1. CCrGaTa (P-3m1, no. 164), (11-20) surface plane, thickness t = 7.5 Å: DFT (r2SCAN) (remark: doubtful: differences from other cells or methods may come from unequal k-meshes, smearings or other settings) spin polarization P close to the Fermi level 20.44 %, largest atomic spin magnetic moment 2.645 μB
2. PbRb4SnZn2 (Amm2, no. 38): DFT (r2SCAN) volume per atom 39.9 Å^3/atom
3. CsSbSn (P3m1, no. 156), Se dopant on a Sb site, sublattice concentration 1/9: PBE0 (remark: doubtful) total spin magnetic moment of the cell 1 μB
4. Mn3Ga2Al2, (100) film, about 8 Å thick (on the ordered crystal's own axes): DFT (LDA) E_vac − EF 4.48 eV